Simulation summary

rhombohedral Ca2CdSO6 (R-3)
functional: PET-OMat-S (machine-learned potential)
softest optical mode frequency at q = 0 (negative if unstable): 135.7 1/cm

α-AgGaO2 (R-3m), +2% uniaxial strain along [11-20]
functional: DFT (LDA)
strain energy per atom: 2.962 meV/atom
axial stress under uniaxial loading (tensile positive): 4.141 GPa